- the first transition state in the aqueous cleavage of the Si-O bond of SiF3-OSi(OH)3 (a cluster model of SiO2) by acid hydrolysis with H3O⁺, 1 further explicit water, etchant at 1 mol/L, associative path; at this point: Si-O forms: ωB97M-V/SMD//B3LYP-D4 WBI of the Si–O bond to the leaving group 0.76, IAO-derived charge of the silicon center 2.12 e, leaving-oxygen IAO charge -1.02 e, Wiberg bond order (WBO) of the forming silicon–oxygen bond 0.11
- second transition state in the aqueous cleavage of the Si-O bond of Si(C(CH3)3)(OH)2-OSiH3 (a cluster model of a low-k film or a silane's monolayer) by HF with H3O⁺, 3 further explicit waters, etchant at 1 mol/L, its parts already together, associative path; at this point: H transfer: ωB97M-V/SMD//B3LYP-D4 WBI of the Si–O bond to the leaving group 0.47, IAO-derived charge of the silicon center 1.81 e, leaving-oxygen IAO charge -0.93 e
- intermediate 2 for water attack cleaving the Si–O bond of SiF₃–OSiH₃, a cluster model of SiO₂, in aqueous solution, 2 further explicit waters, in pure water, associative path; at this point: adduct: ωB97M-V/SMD//B3LYP-D4 WBI of the Si–O bond to the leaving group 0.69, IAO-derived charge of the silicon center 2.01 e, leaving-oxygen IAO charge -1.03 e
- sixth transition state in the aqueous cleavage of the Si-O bond of Si(NH2)(OH)2-OSiH3 (a cluster model of silicon oxynitride) by H3PO4 with H3O⁺, 3 further explicit waters, etchant at 1 mol/L, its parts already together, associative path; at this point: Si-O breaks: ωB97M-V/SMD//B3LYP-D4 WBI of the Si–O bond to the leaving group 0.17, IAO-derived charge of the silicon center 1.91 e, leaving-oxygen IAO charge -0.86 e
- second transition state in the aqueous cleavage of the Si-O bond of Si(OH)3-OH by F⁻, 2 further explicit waters, etchant at 1 mol/L, associative path; at this point: Si-O breaks and H transfer: ωB97M-V/SMD//B3LYP-D4 WBI of the Si–O bond to the leaving group 0.17, IAO-derived charge of the silicon center 1.95 e, leaving-oxygen IAO charge -0.92 e
- fourth transition state in the aqueous cleavage of the Si-O bond of SiF3-OTi(OH)3 (a cluster model of a silicate of Ti) by water (helped by H3PO4), 3 further explicit waters, etchant at 1 mol/L, associative path; at this point: Si-O breaks and H transfer: ωB97M-V/SMD//B3LYP-D4 WBI of the Si–O bond to the leaving group 0.19, IAO-derived charge of the silicon center 1.96 e, leaving-oxygen IAO charge -0.59 e
- the first intermediate in the aqueous cleavage of the Si-O bond of Si(OH)2F-OSi(OH)3 (a cluster model of SiO2) by HF, 4 further explicit waters, etchant at 1 mol/L, associative path; at this point: adduct: ωB97M-V/SMD//B3LYP-D4 WBI of the Si–O bond to the leaving group 0.67, IAO-derived charge of the silicon center 1.96 e, leaving-oxygen IAO charge -1.02 e
- second transition state in the aqueous cleavage of the Si-O bond of Si(CF3)(OH)2-OSiH3 (a cluster model of a low-k film or a silane's monolayer) by HF2⁻, 3 further explicit waters, etchant at 1 mol/L, associative path; at this point: H transfer: ωB97M-V/SMD//B3LYP-D4 (remark: the vibrations don't confirm a saddle) WBI of the Si–O bond to the leaving group 0.42, IAO-derived charge of the silicon center 1.78 e, leaving-oxygen IAO charge -0.89 e
- first transition state in the aqueous cleavage of the Si-O bond of Si(OH)3-OH by H3PO4, 4 further explicit waters, etchant at 1 mol/L, associative path; at this point: Si-O forms: ωB97M-V/SMD//B3LYP-D4 WBI of the Si–O bond to the leaving group 0.68, IAO-derived charge of the silicon center 1.90 e, leaving-oxygen IAO charge -0.87 e, Wiberg bond order (WBO) of the forming silicon–oxygen bond 0.24
- the intermediate in the aqueous cleavage of the Si-O bond of SiH(CH3)2-OSiH3 (a cluster model of a silylated oxide or low-k film) by water (helped by H3PO4), 3 further explicit waters, etchant at 1 mol/L, associative path; at this point: adduct: ωB97M-V/SMD//B3LYP-D4 WBI of the Si–O bond to the leaving group 0.37, IAO-derived charge of the silicon center 1.34 e, leaving-oxygen IAO charge -0.85 e
- reaction intermediate for cleavage of the Si–O bond in Si(OH)₂F-OSi(OH)₃ (SiO₂ cluster model) by H₃PO₄ in aqueous solution, 2 further explicit waters, etchant at 1 mol/L, associative path; at this point: adduct: ωB97M-V/SMD//B3LYP-D4 WBI of the Si–O bond to the leaving group 0.65, IAO-derived charge of the silicon center 1.94 e, leaving-oxygen IAO charge -1.02 e
- fourth transition state in the aqueous cleavage of the Si-O bond of SiF3-OZr(OH)3 (a cluster model of a silicate of Zr) by water, 3 further explicit waters, in pure water, associative path; at this point: H transfer: ωB97M-V/SMD//B3LYP-D4 WBI of the Si–O bond to the leaving group 0.45, IAO-derived charge of the silicon center 1.94 e, leaving-oxygen IAO charge -0.83 e
- TS2 (Si–O hydrolysis by H2O, SiO₂ model cluster Si(OH)₃-OSi(OH)₂F, aqueous phase), 3 further explicit waters, in pure water, associative path; at this point: H transfer: ωB97M-V/SMD//B3LYP-D4 WBI of the Si–O bond to the leaving group 0.55, IAO-derived charge of the silicon center 1.89 e, leaving-oxygen IAO charge -1.04 e
- first transition state for cleavage of the Si–O bond in the SiO₂ cluster model Si(OSiH₃)(OH)₂-OH by H₂F₃⁻ in aqueous solution, 3 further explicit waters, etchant at 1 mol/L, associative path; at this point: Si-F forms and H transfer: ωB97M-V/SMD//B3LYP-D4 WBI of the Si–O bond to the leaving group 0.71, IAO-derived charge of the silicon center 1.92 e, leaving-oxygen IAO charge -0.89 e, Wiberg bond order (WBO) of the forming silicon–fluorine bond 0.21
- the first transition state in the aqueous cleavage of the Si-O bond of Si(OSiH3)3-OH (a cluster model of SiO2) by water (helped by NH3), 3 further explicit waters, etchant at 1 mol/L, associative path; at this point: Si-O forms: ωB97M-V/SMD//B3LYP-D4 WBI of the Si–O bond to the leaving group 0.79, IAO-derived charge of the silicon center 1.87 e, leaving-oxygen IAO charge -0.91 e, Wiberg bond order (WBO) of the forming silicon–oxygen bond 0.24